Calculated properties

L10 PdCd was studied in r2SCAN+rVV10, where its magnetic moment per atom equals 0.00 μB/atom.